DFT results

With DFT-r2SCAN, we obtain for ScCu2Al2 (I4/mmm) a spectral width of the indefinite-permittivity range of 0.00 eV and a mean interband ε″ (800–2500 nm) of 28.
Calculations on Sc5HfN4 (C2/m) with DFT-r2SCAN yield a spectral width of the indefinite-permittivity range of 0.00 eV and a mean interband ε″ (800–2500 nm) of 25.